First-principles data

- LuTe₂S [Cmcm]: r2SCAN+rVV10 density 7.37 g/cm3, E_coh 4.30 eV atom⁻¹, DOS at the Fermi level 0.149 per eV per atom
- Tl₂Pd₃PtTe₆ [P-3m1]: r2SCAN+rVV10 density 8.88 g/cm3, energy relative to competing phases -7 meV atom⁻¹, E_coh 3.69 eV atom⁻¹, DOS at the Fermi level 0.087 per eV per atom
- B2 ScPt [Pm-3m]: revTPSS density 11.42 g/cm3, DOS at the Fermi level 0.61 per eV per atom
- RuIr₂ZnGa₂Ge₂(103) [Pnna]: r2SCAN work function Φ 4.53 eV
- InGaO₃ II, gap: HSE06, wavelength: 589, thickness: 500: r2SCAN with independent particles and HSE06's gap, where absorption reaches 1 per μm (remark: by direct transitions alone, 0.26 eV above the indirect gap) photon energy at which the absorption coefficient reaches 1 μm⁻¹ 3.54 eV
- CuHgZnGaTe₄ [I-4]: r2SCAN energy relative to competing phases 13 meV atom⁻¹
- GaGeAsSe [P6₃mc]: r2SCAN+rVV10 magnetic moment per atom 0.00 μB per atom
- ZnSnF6 [Fm-3m]: r2SCAN formation energy per atom -2.67 eV atom⁻¹